Calculated properties

r2SCAN+rVV10 shifted to the HSE06 gap gives K2CeSc2S6 (C2/m, #12) a refractive index at 589 nm normal to the ab plane of 2.19, a refractive index at 589 nm for light polarized along a of 2.53 and a n_b(589 nm) of 2.53.

r2SCAN shifted to the HSE06 gap predicts that Hg2MoO3(SeO3) (Pbcm) has a refractive index at 589 nm for light polarized along a of 2.60, a n_b(589 nm) of 2.38 and an index of refraction along c at a wavelength of 589 nm of 2.31.

r2SCAN+U shifted to the HSE06 gap predicts that GdV2O4 (C2, #5) has a refractive index at 589 nm for light polarized along a of 0.42, a n_b(589 nm) of 1.24 and a refractive index at 589 nm normal to the ab plane of 2.21.

r2SCAN+U shifted to the HSE06 gap gives CrTi3Sb2(PO4)6 (P1, #1) a refractive index at 589 nm approximately along c* of 1.37, a refractive index at 589 nm in a direction 25° from the b axis of 1.84 and a refractive index at 589 nm in a direction 54° from the a axis of 1.88.

r2SCAN+U shifted to the HSE06 gap predicts that Cs4UGe8O20 (P2_1/c, #14) has a refractive index at 589 nm in a direction 7° from the a axis of 1.71, a refractive index at 589 nm approximately along c* of 1.72 and a n_b(589 nm) of 1.75.

r2SCAN+rVV10 shifted to the HSE06 gap gives K2ReCl4F2 (I4/mmm, #139) a RI at 589 nm (polarization ⊥ c) of 1.83 and an index of refraction along c at a wavelength of 589 nm of 1.66.

r2SCAN+rVV10 shifted to the HSE06 gap gives C6H6O3 (P-1, #2) a refractive index at 589 nm in a direction 26° from the b axis of 1.50, a refractive index at 589 nm approximately along c* of 1.82 and a refractive index at 589 nm in a direction 34° from the a axis of 2.14.

r2SCAN+rVV10 shifted to the HSE06 gap predicts that Tl2LaYS4 (P2/m, #10) has a n_b(589 nm) of 2.72, a refractive index at 589 nm for light polarized along a of 2.72 and a refractive index at 589 nm normal to the ab plane of 2.78.